Calculated properties

| Compound | Case | Functional | Remark | Isotropic ¹³⁹La hyperfine coupling a [MHz] | Axial ¹³⁹La hyperfine coupling b (A∥ = a + 2b) [MHz] |
|---|---|---|---|---|---|
| A-La2O3 | F–vacancy complex (F_O–V_O), charge -3, spin 1, on the O site with 6 La at a mean 2.73 Å and the O site with 4 La at a mean 2.39 Å, about C1 symmetry, nucleus: La with 5 O at 2.35 to 3.01 Å and 1 F at 2.91 Å, with the most spin | HSE | hardly checked against measurements for such a metal; the ground state is unsure; the orbital term is left out, and may be large; the isotropic part lacks core polarization | 60.2 | -3.88 |